According to r2SCAN meta-GGA, one excess Sn atom in niobium(III) nitride (NbN) [P-6m2, No. 187] (on a N site, having kicked out the N atom) has a partial charge on tin from Bader analysis of -0.10 e, a μ(Sn) of 0 Bohr magnetons, a V_rel of 30.2 Å³, a d_min(Sn-N) of 2.01 angstrom and a d_min(Sn-Nb) of 2.47 angstrom.
According to r2SCAN meta-GGA, an extra Sn atom in PSG with P:Si = 1:8 (charge state +3, averaged over the lowest-energy site in each cell) (remark: the glass is a bond-switching model; charge or spin leaves the guest in some cells) has a Bader partial charge of tin of 1.89 e and a total magnetization of 1 Bohr magnetons.
At the r2SCAN on r2SCAN+rVV10 geometries level, a Sn atom (in ClSn; bonded to Cl, and to Ta of the surface) of reacted SnCl4 (split into Cl2Sn (on Ta) and 2 × Cl (on Ta)) on distorted, bare (100) slab of cubic TaN (coverage = 0.65/nm2) (remark: the thin slab distorts; the surface is metastable, as it has a lower form; other products may be lower) shows a Bader effective charge of tin in the ground state of 0.64 e, a final-state partial charge on Sn from Bader analysis, including the charge of the core hole of 0.57 e and a Bader electron gain ΔN of the adsorbate in response to core ionization (overestimates the transferred charge) of 0.97.
At the r2SCAN meta-GGA level, Sn_C in titanium carbosilicide (Ti3SiC2) [P6_3/mmc, No. 194] shows a partial charge on tin from Bader analysis of -0.79 e, a μ(Sn) of 0 Bohr magnetons, a V_rel of 22.1 Å³, a d_min(Sn-Ti) of 2.41 angstrom and a d_min(Sn-C) of 3.11 angstrom.
At the r2SCAN meta-GGA level, cleavage through a sheet of Sn on Cu sites in the (111) plane of Cu [Fm-3m] (18.09 Sn per nm² or 1 per primitive cell of the plane, neutral cell, cut between atomic planes 2.06 Å apart, with Sn in the crystal before cleaving) shows a partial charge on tin from Bader analysis of 0.11 e and a closest Sn–Sn separation of 2.527 angstrom.
At the r2SCAN meta-GGA level, the Sn_In-Cd_In associate in zinc-blende indium monophosphide (charge 0, atom: Sn with 4 P at 2.50 to 2.53 Å, part of the defect) shows a ground-state partial charge on tin from Bader analysis of 1.01 e.
According to r2SCAN meta-GGA, Sn on B's site in NbB2 [P6/mmm] has a partial charge on tin from Bader analysis of -0.28 e, a μ(Sn) of 0 Bohr magnetons, a V_rel of 20.4 Å³, a d_min(Sn-B) of 2.09 angstrom and a d_min(Sn-Nb) of 2.65 angstrom.
According to r2SCAN meta-GGA, La on Hf's site next to Sn on Hf's site in monoclinic HfO2 [P21/c] (charge -1, atom: Sn with 6 O at 1.97 to 2.14 Å, part of the defect) has a ground-state partial charge on tin from Bader analysis of 2.55 e.
At the r2SCAN meta-GGA level, tin interstitial in amorphous Ru50Zr50 (atom relaxed after insertion at the largest voids, unweighted mean over sites) (remark: a learned potential made the glass) shows a Bader effective charge of Sn at its stable site, positive for electron loss of -0.57 e, a volume enclosed by the zero-flux surfaces around Sn at its equilibrium site of 22.8 Å³, a Sn magmom, relaxed site of 0 Bohr magnetons and a nearest-neighbor distance of Sn in the relaxed structure of 2.71 angstrom.
According to r2SCAN meta-GGA, Sn migration by the vacancy mechanism in HfN [Fm-3m] (on Hf's site, paired with a vacancy of Hf) has a q_Bader(Sn) at the transition state of 0.76 e, a transition-state tin magnetic moment of 0 Bohr magnetons, a defect relaxation volume in the saddle-point configuration of 13.1 Å³, a minimum Sn-N distance at the transition state of 2.18 angstrom and a minimum Sn-Hf distance at the transition state of 2.63 angstrom.
According to r2SCAN meta-GGA, tin interstitial in amorphous HfO2 (charge state +2, averaged over the lowest-energy site in each cell) (remark: a learned potential made the glass) has a Bader partial charge of tin of 1.42 e and a total magnetization of 0.0 Bohr magnetons.